compound; method; remark; jump rate per path along the easiest diffusion direction at 25 °C [s⁻¹]; jump rate per path along the easiest diffusion direction at 100 °C [s⁻¹]; jump rate per path along the easiest diffusion direction at 250 °C [s⁻¹]; jump rate per path along the easiest diffusion direction at 400 °C [s⁻¹]
a single W adatom on Al(111) with Ag in a quarter of its top layer; transition-state theory on RPBE; "not checked against measurements; the adatom is metastable, as it's lower once it enters or rearranges the surface; functionals disagree on its spin; the added element's arrangement is assumed; the prefactor is assumed, and may be tenfold off"; 1.8e+07; 3e+08; 7.7e+09; 5e+10
single aluminum atom on the (100) face of platinum; transition-state theory on PBEsol with r2SCAN+rVV10's prefactor; the same calculation in r2SCAN+rVV10 missed its lab check on barriers; 1.9e-10; 6.7e-06; 1.0; 780
isolated Ag(ads) on biaxially strained Cu(100) (ε = −1.5%, compressive); transition-state theory on RPBE with r2SCAN+rVV10's prefactor; not checked against measurements; 9.9e+06; 1.2e+08; 2e+09; 9.5e+09
a single Na adatom on Ir(111); transition-state theory on RPBE with r2SCAN+rVV10's prefactor; "the same calculation in r2SCAN+rVV10 missed its lab check on barriers; only a scale, as the barrier is under 3 kT"; 5.8e+11; 6.7e+11; 8e+11; 8.8e+11